Calculated properties

Within DFT-HSE06, Ti₃Pt₄ in I4/mmm (+1.6% uniaxial strain along [100], other dimensions held) is found to have a lowest zone-centre optic mode frequency (negative when imaginary) of 62.56 1/cm.

Within WC, BaPb₂N₂ in P3̄m1 is found to have a computed energy gap of 0.30 eV.

Within DFT-HSE06, CaLaFe₂C₂ in Imma is found to have a longitudinal sound speed in the polycrystalline material of 5.063 km s⁻¹, a polycrystalline shear wave velocity of 2.696 km s⁻¹ and a Debye characteristic temperature from elastic data of 351.3 K.

LaLuH₄ in P4/mmm (1 + 1 superlattice) was studied in optPBE-vdW, where its computed energy gap equals 0.00 eV.

KBa2TaO5 in Immm was studied in DFT-r2SCAN (remark: doubtful), where its electron effective mass equals 1.55 m_0.

CuGeF₆ in P1̄ (-1.5% biaxial strain in the (001) plane, other dimensions held) was studied in DFT-HSE06, where its lowest zone-centre optic mode frequency (negative when imaginary) equals 101.4 1/cm.

ordered Hf₀.₅Ti₀.₅S₂ in Imma was studied in PET-OMAD-S (machine-learned potential), where its bulk modulus B_0 equals 46 GPa.

Within TASK, ordered LaSn₀.₂₅Ge₀.₇₅ in Cm (-1% biaxial strain in the (010) plane) is found to have a computed energy gap of 0.00 eV.

Lu₂Al₂GaN₅ in R3̄m (-1.2% uniaxial strain along [1-100]) was studied in DFT-PBEsol, where its static relative permittivity equals 38.2.

VTe2 in P-6m2 was studied in LDA (VWN), where its largest atomic spin magnetic moment equals 0.868 Bohr magnetons.

AgIn in P1̄ was studied in DFT-PBEsol, where its V/N equals 20.5 A^3/atom.

Mg3BN3 in P4/mmm (+3% biaxial strain in the (001) plane, other dimensions held) was studied in vdW-DF-cx (remark: without LO-TO splitting), where its highest optical phonon frequency at Γ equals 1689 1/cm.

Within PET-OMat-S (machine-learned potential), Sc2InYN4 in Cm is found to have a bulk modulus B_0 of 167 GPa.

CrPt₂Pd in P4/mmm was studied in DFT-PBEsol (remark: without LO-TO splitting), where its highest optical phonon frequency at Γ equals 226 1/cm.

Within DFT (LDA), Ge₅SSe₃Te in R3m (+0.5% biaxial strain in the (0001) plane) (remark: doubtful: it relaxed to a cell whose proportions differ from the given one's by over 8%) is found to have a computed energy gap of 0.35 eV.

Ag₂Cu₃Zn in P4/mmm was studied in DFT-r2SCAN, where its V/N equals 13.8 A^3/atom.

MgTaRu2 in Fm-3m was studied in SG4 (remark: without LO-TO splitting), where its highest optical phonon frequency at Γ equals 339 1/cm.

Within DFT-r2SCAN, MgVO3 in Cmcm (-0.8% biaxial strain in the (100) plane) is found to have a lowest zone-centre optic mode frequency (negative when imaginary) of 85.01 1/cm.

Within GAM, TiTaGaC in P3̄m1 (-3% biaxial strain in the (0001) plane) is found to have a V/N of 13.2 A^3/atom.

Ag2CdPbS2Se2 in Fmm2 was studied in HSE12+SOC (remark: doubtful), where its computed minimum vertical band gap equals 0.527 eV.

Within DFT-PBEsol, Cs2AgRhCl6 in Fm-3m is found to have a hole effective mass (harmonic mean over directions) of 2.795 m_0, a polycrystalline shear modulus in the Voigt-Reuss-Hill approximation of 15.21 GPa, a Young's modulus (Voigt–Reuss–Hill average) of 40.29 GPa, a C11 of 57.63 GPa and a C12 of 28.51 GPa.

Within r2SCAN+D3(BJ), Ga4GeSb2Te in I-42m is found to have a V/N of 27.3 A^3/atom.

Within MACE-MPA-0+D3(BJ) (machine-learned potential), KLiO in F4̄3m (remark: without LO-TO splitting) is found to have a highest optical phonon frequency at Γ of 306 1/cm.

CoAgNi₄Ga₂ in I4/mmm was studied in SCAN+rVV10, where its net magnetization equals 0.27 Bohr magnetons per atom.